Simulation summary

NiIn$_{2}$ (Fm$\bar{3}$m, no. 225), biaxial ε$_{∥}$ = +1%, (001) plane by DFT (r2SCAN) → density of electronic states g(E) within roughly 0.2 eV on either side of the Fermi level 0.434 states/eV per atom, mean Fermi velocity ⟨v$_{F}$⟩ 9.960 10⁵ m/s, strain energy 2.018 meV/atom, mean biaxial stress (tension positive) 1.618 GPa
BaMgLa$_{2}$O$_{5}$ (Immm, no. 71) by r2SCAN+D3(BJ)-ATM (remark: without LO-TO splitting) → top zone-centre optical mode 708 cm^-1
alpha-CO, at a pressure of 1.5 GPa by vdW-DF3-opt2 → V/N 16.6 Å³/atom
PbSn$_{4}$O$_{9}$ (C2, no. 5) by DD-PBE0 → theoretical minimum direct band gap 4.816 eV
Hg$_{2}$AgAlS$_{4}$ (I$\bar{4}$2m, no. 121) by DFT (PBEsol) → mass density 5.998 g/cc, avg. NN distance r$_{NN}$ 2.369 angstrom, unit-cell edge length a 5.756 angstrom, cell parameter along the c axis 11.10 angstrom, mean distance d$_{avg}$ of the 4 nearest atoms from the Hg site 2.544 angstrom
AlLa$_{2}$ (C2/c, no. 15) by HISS+SOC → theoretical band gap E$_{g}$ 0.00 eV
BeHgGeSe4 (I-4) by DFT (PBEsol) → compression modulus 43 GPa
Mo2Ge (P-31m) by PET-OMAD-S (machine-learned potential) → lowest Γ-point phonon frequency excluding acoustic modes (imaginary reported as negative) 25.68 cm^-1